Simulation summary

HSE06+D3 run on NbSe2Br2 in C2/m, no. 12 finished: mean spacing of the layers = 6.774 Å